First-principles data

CHCCHCO adsorbate on the Al/Ru-terminated RuAl(110) facet / detailed balance with unit sticking on r2SCAN+rVV10//rev-vdW-DF2 (remark: the same calculation in rev-vdW-DF2 missed its lab check on binding energies; the slab's lower magnetic state isn't used) / log10 of the thermal desorption rate constant k_des in s⁻¹ at 200 °C -30.6 / log10 of the thermal desorption rate constant k_des in s⁻¹ at 300 °C -21.8 / log10 of the thermal desorption rate constant k_des in s⁻¹ at 400 °C -15.6
clean a-Al₂O₃ surface, etch step *Al + *OH + HBr(g) → *Al-Br + H2O(g) (HBr turning OH into H2O; once the site has reacted with 1 HBr), at a site with one Al that starts bonded to O at 1.78, O at 1.78, O at 1.86, O at 1.89 and O at 1.90 Å, 1.11 nm² cell / HSE06-D3(BJ)//r2SCAN+rVV10 (remark: one patch of a glass that a learned potential made) / theoretical initial thin-slab band gap including surface states 4.83 eV / highest occupied level of the slab relative to the vacuum level before reaction -7.75 eV / vacuum-referenced lowest unoccupied eigenvalue of the slab prior to the step -2.92 eV / theoretical electronic gap of the thin slab model at the TS geometry, counting surface states 4.85 eV / theoretical HOMO–LUMO gap of the thin slab after the step (including surface states, any gaseous product removed) 4.85 eV / vacuum-referenced energy of the slab's highest occupied state after reaction and desorption of any volatile product -7.92 eV